{"formula": "Cs₂HgTe₂", "sg": "Pbam", "xc": "DFT-PBEsol", "theoretical density [g/cm3]": 5.126, "mean nearest-neighbour distance [Å]": 3.116, "cell length a [Å]": 8.698, "lattice constant b [Å]": 10.64, "c [Å]": 5.052, "average distance from Te to the nearest atom [Å]": 2.612}
{"formula": "InGa2Al3P5N", "sg": "Cm", "xc": "DFT-PBEsol", "theoretical density [g/cm3]": 3.640, "mean nearest-neighbour distance [Å]": 2.226, "cell length a [Å]": 19.64, "lattice constant b [Å]": 3.773, "c [Å]": 6.569, "∠(a, c) of the conventional cell [deg]": 109.1}
{"formula": "ordered Ba₀.₅Sr₀.₅Zr₀.₅Ti₀.₅O₃", "sg": "Pmm2", "xc": "DFT-PBE", "theoretical density [g/cm3]": 5.473, "mean nearest-neighbour distance [Å]": 2.127, "cell length a [Å]": 5.755, "lattice constant b [Å]": 5.762, "c [Å]": 4.210, "mean nearest-neighbour (NN) distance of barium for a coordination number of 12 [Å]": 2.925}
{"formula": "InGaAl₅PAs₆", "sg": "Cm", "xc": "DFT-PBE", "theoretical density [g/cm3]": 3.967, "mean nearest-neighbour distance [Å]": 2.469, "cell length a [Å]": 13.51, "lattice constant b [Å]": 4.075, "c [Å]": 12.23, "∠(a, c) of the conventional cell [deg]": 95.79}
{"formula": "ordered Sc₀.₂₅Ga₀.₇₅N", "sg": "Pm3̄m", "xc": "DFT-PBE", "theoretical density [g/cm3]": 6.218, "mean nearest-neighbour distance [Å]": 2.179, "cell length a [Å]": 4.359, "mean nearest-neighbour (NN) distance of scandium for a coordination number of 6 [Å]": 2.179, "mean nearest-neighbour (NN) distance of gallium for a coordination number of 6 [Å]": 2.179}
{"formula": "NiPtCd2Al8", "sg": "P2/m", "xc": "DFT-PBEsol", "theoretical density [g/cm3]": 5.330, "mean nearest-neighbour distance [Å]": 2.471, "cell length a [Å]": 7.324, "lattice constant b [Å]": 4.185, "c [Å]": 7.486, "∠(a, c) of the conventional cell [deg]": 109.4}
{"formula": "Ba₅Al₉", "sg": "R3̄m", "xc": "DFT-PBE", "theoretical density [g/cm3]": 3.930, "mean nearest-neighbour distance [Å]": 3.049, "cell length a [Å]": 6.071, "c [Å]": 36.92, "mean nearest-neighbour (NN) distance of barium for a coordination number of 14 [Å]": 3.669}
{"formula": "YBiV₂O₈", "sg": "I4̄m2", "xc": "DFT-PBEsol", "theoretical density [g/cm3]": 5.329, "mean nearest-neighbour distance [Å]": 1.818, "cell length a [Å]": 7.209, "c [Å]": 6.328, "mean nearest-neighbour (NN) distance of bismuth for a coordination number of 8 [Å]": 2.421, "mean nearest-neighbour (NN) distance of yttrium for a coordination number of 8 [Å]": 2.370}
{"formula": "NbTiCN", "sg": "I4̄m2", "xc": "DFT-PBEsol", "theoretical density [g/cm3]": 6.764, "mean nearest-neighbour distance [Å]": 2.139, "cell length a [Å]": 4.337, "c [Å]": 8.709, "mean nearest-neighbour (NN) distance of nitrogen for a coordination number of 6 [Å]": 2.188, "mean nearest-neighbour (NN) distance of carbon for a coordination number of 6 [Å]": 2.156}
{"formula": "RuIrW2O10", "sg": "Cm", "xc": "DFT-PBE", "theoretical density [g/cm3]": 7.319, "mean nearest-neighbour distance [Å]": 1.897, "cell length a [Å]": 7.916, "lattice constant b [Å]": 7.556, "c [Å]": 6.534, "∠(a, c) of the conventional cell [deg]": 107.6}
{"formula": "ordered Cd₀.₅Mg₀.₂₅Zn₀.₂₅Se", "sg": "Pm", "xc": "DFT-PBEsol", "theoretical density [g/cm3]": 5.002, "mean nearest-neighbour distance [Å]": 2.523, "cell length a [Å]": 6.864, "lattice constant b [Å]": 4.189, "c [Å]": 7.278, "∠(a, c) of the conventional cell [deg]": 90.14}
{"formula": "CuGaI₃Br", "sg": "Cm", "xc": "PBE+D3(BJ)", "theoretical density [g/cm3]": 5.582, "mean nearest-neighbour distance [Å]": 2.670, "cell length a [Å]": 13.17, "lattice constant b [Å]": 3.919, "c [Å]": 6.959, "∠(a, c) of the conventional cell [deg]": 100.3}
{"formula": "In₆As₂SbP₃", "sg": "Cm", "xc": "DFT-PBE", "theoretical density [g/cm3]": 5.949, "mean nearest-neighbour distance [Å]": 2.675, "cell length a [Å]": 5.746, "lattice constant b [Å]": 5.745, "c [Å]": 17.82, "∠(a, c) of the conventional cell [deg]": 90.06}
{"formula": "In3Ga2AlN6", "sg": "Cm", "xc": "DFT (r2SCAN)", "theoretical density [g/cm3]": 6.261, "mean nearest-neighbour distance [Å]": 1.977, "cell length a [Å]": 5.816, "lattice constant b [Å]": 10.05, "c [Å]": 5.397, "∠(a, c) of the conventional cell [deg]": 90.05}
{"formula": "BaSeS", "sg": "Cc", "xc": "DFT-PBE", "theoretical density [g/cm3]": 4.296, "mean nearest-neighbour distance [Å]": 2.600, "cell length a [Å]": 9.522, "lattice constant b [Å]": 4.912, "c [Å]": 9.283, "∠(a, c) of the conventional cell [deg]": 117.8}
{"formula": "ScIn₃O₆", "sg": "Cm", "xc": "DFT (r2SCAN)", "theoretical density [g/cm3]": 6.221, "mean nearest-neighbour distance [Å]": 2.076, "cell length a [Å]": 12.04, "lattice constant b [Å]": 3.263, "c [Å]": 6.886, "∠(a, c) of the conventional cell [deg]": 106.6}
{"formula": "Ni₆CuAg₂In₃", "sg": "P6̄m2", "xc": "DFT-PBEsol", "theoretical density [g/cm3]": 8.740, "mean nearest-neighbour distance [Å]": 2.520, "cell length a [Å]": 4.998, "c [Å]": 8.572, "mean nearest-neighbour (NN) distance of silver for a coordination number of 13 [Å]": 2.900, "mean nearest-neighbour (NN) distance of copper for a coordination number of 13 [Å]": 2.830}
{"formula": "CdHfRe₂Fe₂", "sg": "Pm", "xc": "DFT-PBEsol", "theoretical density [g/cm3]": 14.30, "mean nearest-neighbour distance [Å]": 2.621, "cell length a [Å]": 5.014, "lattice constant b [Å]": 8.256, "c [Å]": 5.018, "∠(a, c) of the conventional cell [deg]": 119.9}
{"formula": "Mo₂WSe₃Te₃", "sg": "Cm", "xc": "r2SCAN+D3(BJ)", "theoretical density [g/cm3]": 8.049, "mean nearest-neighbour distance [Å]": 2.593, "cell length a [Å]": 5.925, "lattice constant b [Å]": 10.26, "c [Å]": 7.038, "∠(a, c) of the conventional cell [deg]": 106.3}
{"formula": "Hf₂NbC₃", "sg": "Immm", "xc": "DFT-PBEsol", "theoretical density [g/cm3]": 11.44, "mean nearest-neighbour distance [Å]": 2.263, "cell length a [Å]": 3.215, "lattice constant b [Å]": 4.545, "c [Å]": 9.654, "mean nearest-neighbour (NN) distance of hafnium for a coordination number of 6 [Å]": 2.281}
{"formula": "ordered Mg₀.₅Zn₀.₅GeO₂", "sg": "Cmmm", "xc": "DFT-PBE", "theoretical density [g/cm3]": 5.188, "mean nearest-neighbour distance [Å]": 2.171, "cell length a [Å]": 6.351, "lattice constant b [Å]": 9.466, "c [Å]": 3.183, "mean nearest-neighbour (NN) distance of magnesium for a coordination number of 6 [Å]": 2.246}
{"formula": "CSi₅", "sg": "C2/m", "xc": "DFT-PBEsol", "theoretical density [g/cm3]": 2.570, "mean nearest-neighbour distance [Å]": 2.078, "cell length a [Å]": 18.70, "lattice constant b [Å]": 3.558, "c [Å]": 6.284, "∠(a, c) of the conventional cell [deg]": 109.5}
{"formula": "MgCdSnGeO6", "sg": "R3", "xc": "DFT-PBEsol", "theoretical density [g/cm3]": 6.194, "mean nearest-neighbour distance [Å]": 1.979, "cell length a [Å]": 5.248, "c [Å]": 14.30, "mean nearest-neighbour (NN) distance of tin for a coordination number of 6 [Å]": 2.076, "mean nearest-neighbour (NN) distance of germanium for a coordination number of 6 [Å]": 1.932}
{"formula": "InGa₂AsP₂", "sg": "Cc", "xc": "DFT (r2SCAN)", "theoretical density [g/cm3]": 4.762, "mean nearest-neighbour distance [Å]": 2.413, "cell length a [Å]": 6.943, "lattice constant b [Å]": 12.05, "c [Å]": 6.909, "∠(a, c) of the conventional cell [deg]": 109.2}